DFT results

HSE06 predicts that tetragonal Y2Rh3CuSi4 (P-4m2, #115) has a theoretical band gap of 0.00 eV. HSE06 predicts that Co2Ni9Zn (P4/mmm) has a theoretical band gap of 0.00 eV. r2SCAN predicts that orthorhombic CrFe5Rh6 (Immm, #71) has a theoretical band gap of 0.00 eV. HSE06 gives TlCuPu2O8 (Cmmm) a theoretical band gap of 0.82 eV. r2SCAN gives tetragonal Ca2BeN2 (I4/mmm, #139) a theoretical band gap of 1.47 eV. r2SCAN+rVV10 gives tetragonal Ba2Zr6BBr17 (I4/m, #87) a theoretical band gap of 1.12 eV. HSE06 gives RbK2CrF6 (P21/c) a theoretical band gap of 6.02 eV. r2SCAN+U predicts that monoclinic K2UI4Br2 (C2/m, #12) has a theoretical band gap of 1.59 eV. r2SCAN predicts that rhombohedral Rb3(CO3)F (R-3c, #167) has a theoretical band gap of 4.24 eV. r2SCAN+rVV10 predicts that monoclinic NaAgSnSe3 (P21/m, #11) has a theoretical band gap of 0.18 eV. r2SCAN+rVV10 predicts that RbAuGeSe3 (C2/m) has a theoretical band gap of 1.11 eV. HSE06 predicts that monoclinic Eu2MgTaO6 (P21/c, #14) has a theoretical band gap of 0.00 eV. r2SCAN+rVV10 gives Ba2LuS3Br (P4/nmm) a theoretical band gap of 2.76 eV. HSE06 gives orthorhombic BaSrMgSbP (Cmc21, #36) a theoretical band gap of 1.18 eV. HSE06 predicts that GaBi (P4/nmm) has a theoretical band gap of 0.00 eV. r2SCAN predicts that K2AlF6 (P-3m1) has a theoretical band gap of 0.00 eV. HSE06 predicts that Pd2AuO4 (I41/a) has a theoretical band gap of 0.00 eV. HSE06 predicts that monoclinic TlPmGeS4 (P21/m, #11) (remark: 4f levels left out) has a theoretical band gap of 2.85 eV. HSE06 gives FrCl5 (C2/m) a theoretical band gap of 3.51 eV. r2SCAN+rVV10 gives Sr2PaScAs4 (P2/m) a theoretical band gap of 0.57 eV. r2SCAN+rVV10 gives monoclinic CsYInSe3 (P21/m, #11) a theoretical band gap of 0.00 eV. As measured, Pb4(BO3)2(SO4) (P21/c) has a band gap of 4.03 eV (monoclinic). HSE06 gives monoclinic Pb4(BO3)2(SO4) (P21/c, #14) a theoretical band gap of 4.21 eV. HSE06 gives tetragonal AcRePO (P4/nmm, #129) a theoretical band gap of 0.00 eV. HSE06 predicts that Ba(BrO3)2·H2O (C2/c) has a theoretical band gap of 6.02 eV. r2SCAN gives monoclinic Ti5TaN6 (C2/m, #12) a theoretical band gap of 0.00 eV. HSE06 gives orthorhombic Cs2PdBrCl3 (Amm2, #38) a theoretical band gap of 3.09 eV. r2SCAN gives cubic LaInF6 (Fm-3m, #225) a theoretical band gap of 6.92 eV. HSE06 gives monoclinic CePu2Br8 (Cm, #8) a theoretical band gap of 0.14 eV. HSE06 gives rhombohedral RbOsBr6 (R-3m, #166) a theoretical band gap of 1.32 eV. HSE06 predicts that orthorhombic LiBiInO4 (Imma, #74) has a theoretical band gap of 0.00 eV. HSE06 predicts that NiPt2 (P21/c) has a theoretical band gap of 0.00 eV. HSE06 gives triclinic KPr(SO4)2 (P-1, #2) (remark: 4f levels left out) a theoretical band gap of 7.48 eV.